When MgZn₂Se₂Te (Imm2, orthorhombic) is calculated with HISS, the theoretical Eg^dir is 2.534 eV.